First-principles data

| Crystal | Space group | System | Theory | Remark | Result |
|---|---|---|---|---|---|
| aqueous cleavage of the Si-O bond of Si(OSiH3)2(O⁻)-OSiH3 (a cluster model of SiO2 in an alkali) by water (helped by H3PO4) | - | 3 additional explicit H₂O, etchant at 1 mol L⁻¹, associative reaction path | ωB97M-V/C-PCM//B3LYP-D4 | this method missed its lab check | Gibbs energy barrier at 25 °C (largest rise from the reactants or any minimum reached first) 53.1 kJ/mol; log10 of the Eyring rate per bond in s⁻¹ (25 °C, 1 mol/L of etchant) 3.5 |
| cubic yttria | Ia-3, No. 206 | F–F defect pair (FO–FO), charge +1, spin 1/2, about C1 symmetry, nucleus: O with 4 Y at 2.21 to 2.30 Å, 4.66 Å from the atom with the most spin | DD-PBE0 on HSE06 geometries | this charge is never the stable one; the sign means little, as η is near 1 | quadrupole coupling eQVzz/h of ¹⁷O 1.07 MHz |
| 4H-SiC | P63mc | N on C's site next to S on C's site, in its lowest form at each charge | HSE06 | not checked against measurements | transition level above the valence band top at a hydrostatic volume change of -1.5% (+1/0) 3.032 eV; transition level above the valence band top at a hydrostatic volume change of +1.5% (+1/0) 3.002 eV; transition level above the valence band top at -2% biaxial strain in the (001) plane (+1/0) 2.944 eV; transition level above the valence band top at +2% biaxial strain in the (001) plane (+1/0) 2.902 eV; transition level above the valence band top at -1% strain under uniaxial stress along [100] in the most favourable orientation (+1/0) 2.951 eV; transition level above the valence band top at +1% strain under uniaxial stress along [100] in the most favourable orientation (+1/0) 2.991 eV |
| β-ZrF4(100) | - | ligand transfer F* + B(CH3)3 → CH3* + BF(CH3)2, which hands CH3 to a top Zr atom (originally bonded to 6 F), 1.54 nm² cell | r2SCAN+rVV10 | - | length of the new C-Zr bond in the product 2.17 Å |
| monoclinic HfO2 | P21/c | Ti on Hf's site next to interstitial N, net spin 1 μB at charge -2 and 0 μB at charge -3, in a metastable form at charge -2 | r²SCAN | one charge is never the lowest (negative U); the same atoms are lower as another defect; the host also self-traps holes; such energies were too low in their lab check | vertical emission energy if radiative (hole capture at charge -3) 0.54 eV; vertical photoionization energy (hole release from charge -2) 3.66 eV |
| cubic diamond (carbon) | - | substitutional Mo atom (MoC), charge +1, spin 1/2, about C2v symmetry, nucleus: C with 4 C at 1.52 to 1.55 Å, 3.97 Å from the atom with the most spin, mean of 4 alike | HSE06 | - | isotropic ¹³C hyperfine coupling a 1.54 MHz; axial ¹³C hyperfine coupling b (A∥ = a + 2b) 0.49 MHz; net spin on the atom (in its Voronoi cell) 0.002 electrons; net p spin on the atom (in its PAW sphere) 0.001 electrons |
| gas-phase oxidative addition Pt(acac)2 + CH4 → PtH(acac)2(CH3) | - | acac: acetylacetonate | r2SCAN-D4//ωB97X-D3(BJ) | the same calculation in ωB97M-V missed its lab check on activation energies | transition-state enthalpy at 298 K (relative to the separated reactants, singlet path, step 2 of 2) 147.5 kJ/mol |
| ScAl$_3$ | Pm$\bar{3}$m | substitutional Bi on the Al site, chemical-potential range limited by precipitation of the pure elements or by vacancies forming spontaneously, without other compounds as competing phases | optB86b-vdW on r2SCAN geometries | not checked against measurements | solution energy (Al-rich, Bi from bulk Bi) 1.65 eV; solution energy (Sc-rich, Bi from bulk Bi) 1.01 eV |
| CuAu-I ordered InGaAs2 | P-4m2 | As on Ga's site, net spin 0 μB at charge +2 and 1 μB at charge +1 | HISS | such barriers missed their lab check, and real ones can be far lower | classical capture barrier from the configuration-coordinate curves (electron capture at charge +2) 0.13 eV; Marcus capture barrier (electron capture at charge +2) 0.12 eV; classical capture barrier from the configuration-coordinate curves (hole capture at charge +1) 0.09 eV; Marcus capture barrier (hole capture at charge +1) 0.08 eV |
| α-cristobalite SiO2(101) with 4.9 Q3 silanols (single Si-OH) per nm² | - | reaction O-Ni(acac)* + H2O → O-Ni(OH)* + Hacac (co-reactant's ligand exchange; following O-H* + Ni(acac)2 → O-Ni(acac)* + Hacac; the grafted Ni is bonded to one O and one OH of the surface), 1.63 nm² surface cell | r2SCAN+rVV10 | the saddle may be that of another motion | Ni-O distance at the transition state (a bond that the reaction forms) 1.98 Å; H-O distance at the transition state (a bond that the reaction forms, shorter of two) 0.97 Å; H-O distance at the transition state (a bond that the reaction forms, longer of two) 1.31 Å; O-H distance at the transition state (a bond that the reaction breaks, shorter of two) 1.11 Å; O-H distance at the transition state (a bond that the reaction breaks, longer of two) 4.21 Å; Ni-O distance at the transition state (a bond that the reaction breaks, shorter of two) 1.99 Å |
| tetragonal rutile stannic oxide | - | In–N defect pair (InSn–NO), charge +3, spin 1/2, about C1 symmetry, nucleus: Sn with 6 O at 2.00 to 2.24 Å, 3.16 Å from the atom with the most spin | PBEsol on HSE06 geometries | the isotropic part lacks core polarization | isotropic ¹¹⁹Sn hyperfine coupling a -374 MHz; axial ¹¹⁹Sn hyperfine coupling b (A∥ = a + 2b) -19.4 MHz |
| inward diffusive transport of nitrogen at the stepped (10-15)-oriented Ru surface | - | most weakly bound N adatom at a coverage of 9.9 atoms/nm² (10 per cell), the rest remaining adsorbed, from its most stable surface site to its most stable subsurface site within 2.15 Å of the surface | BEEF-vdW + harmonic transition-state theory on rescaled rev-vdW-DF2 geometries and vibrations | not checked against measurements; metastable, as a structure with two adatoms bonded lies lower; rough, as the saddle is mainly a motion of other atoms; the saddle leads to a state with another adatom moved | log10 of the rate constant in s⁻¹ (200 °C) -3.0; log10 of the rate constant in s⁻¹ (300 °C) -0.2; log10 of the rate constant in s⁻¹ (400 °C) 1.8 |
| Mo(110)/w-Al0.67Sc0.33N(0001)/Mo(110) capacitor in short circuit | - | 8 cation planes thick, ordered alloy with zigzag chains of the rarer cation, bcc Mo strained to fit the film, abrupt single-domain model, with Al in place of the metal of the electrode's first plane at its top interface, polarized toward the top interface | LDA on r2SCAN+rVV10 geometries | the same calculation in HSE06 missed its lab check; an electrode reconstructed | electron barrier (interface that the polarization points away from) 0.79 eV; electron barrier (interface that the polarization points toward) 1.02 eV; hole barrier (interface that the polarization points away from) 2.03 eV; hole barrier (interface that the polarization points toward) 1.79 eV |
| rhodium aluminide | Pm-3m, No. 221 | isolated [110] nanowire with a diameter of 1.2 nm, made, 36 atoms/cell, cell formula Al18Rh18, 300 K, I ∥ wire axis | r²SCAN | not checked against measurements; magnetic here, unlike the bulk, perhaps spuriously; another spin state competes | ballistic conductance (Fermi level shifted by +0.2 eV) 7.91 G₀ |
| tantalum metal | Im-3m, No. 229 | Cu randomly substituted for Ta, N_defects/N_sites = 6.0/100 | r2SCAN on PBEsol geometries | - | density of states at the Fermi level 1.1 states/(eV atom) |
| gas-phase dissociation TaO(OH)(OtBu)2⁻ (in loosely held pieces) → TaO(OtBu)2 + OH⁻ | - | - | ωB97M-V//ωB97X-D3(BJ) | not checked against measurements; the ion is at best metastable | dissociation energy at 0 K 3.74 eV |
| aqueous conversion of [Ce(P2O7)(H2O)6]⁻ (square antiprismatic, doublet, ligand bound by 2 phosphoryl O) to [Ce(P2O7)(H2O)5]⁻ (capped octahedral, doublet, ligand bound by 2 phosphoryl O) | - | balanced by liquid water; ligand, in any protonation state: pyrophosphate | LC-ωPBE-D3(BJ)/SMD//B3LYP-D4 with no outer waters | not checked against measurements | standard Gibbs energy change at 25 °C -2.5 kJ/mol |
| P_Si–H near the interface of HfO2/SiO2 on Si0.75Ge0.25(001) biaxially strained to Si | - | 7.3 Å into the Si0.75Ge0.25 from interface 1, its upper (001) face against SiO2 | r²SCAN | one site in one model; shallow levels aren't counted; the passivant doesn't stay bonded at the defect; its depth differs with its charge | stable charge across the gap of Si0.75Ge0.25 0.00 e |
| MgF2(110) slab | - | reaction Mg* + 2 F* + C2H6(g) → Mg vacancy + MgF(C2H5)(g) + HF(g) at a top Mg atom (originally bonded to 5 F), 1.58 nm² surface cell | ωB97M-V//r2SCAN+rVV10 | r2SCAN+rVV10 missed its lab check on which materials etch | overall reaction energy per atom removed 8.08 eV |
| aluminum oxide | R-3c, No. 167 | brittle cleavage along a (01-12) sheet of Sc solutes occupying Al lattice sites, corundum-type structure, 2.05 Sc per nm² or 1 per 2 primitive cells of the plane, neutral cell, cut between atomic planes 1.35 Å apart, with O outermost on both sides | r²SCAN | not checked against measurements; may depend on the slab's thickness | change in the relaxed work of separation per Sc atom (its segregation energy from the crystal to the new surface, negative if it embrittles) -1.01 eV; relative change in the relaxed work of separation (from the pure crystal's) -8.5 %; relaxed work of separation (both faces together) 3.60 J/m² |
| SiH2Cl adsorbate on Si-terminated Mo3Si(110) bearing 14.8 F atoms nm⁻² | - | surface cell area 1.35 nm² | rev-vdW-DF2 | this method missed its lab check on clean surfaces; the surface itself rearranges; the layer rearranges into a lower form than its reference; the layer has a lower arrangement that the search missed; may include a further rebuilding of the surface | formation energy (against SiH4(g), HCl(g) and H2(g)) -0.65 eV; change in adsorption energy from the clean surface (positive if weaker) 1.33 eV |
| bare GaN(10-10) surface | - | F atom (in F5W; bonded to W, and to Ga of the surface) of the adsorbed product of the step WF6 → WF5* + F*, adsorbed at an areal density of 1.01/nm² | r2SCAN ΔSCF on r2SCAN+rVV10 geometries | its lab check passed, but had no case like this; the product may have lower forms | core-level F 1s binding energy (from the vacuum level of the adsorbate-free surface, calibrated to one measured line) 690.85 eV |
| Al2Sc | Fd-3m | randomly placed Al vacancies, 5.9 per 100 lattice sites, or 9% of the Al sites | r2SCAN on PBEsol geometries | - | rough share of the projected density of states at the Fermi level (on Sc) 88 %; rough share of the projected density of states at the Fermi level (on Al) 12 % |
| bare (111)-oriented Ir | - | band of the Ir-C stretch of CH2 bonded to C and Ir (one mode per cell) at the reacting site after the step ZnEt2 → ZnEt* + Et*, cell area 1.0 nm² | PBEsol | the product may have lower forms | mean length of the stretching bonds 2.118 Å |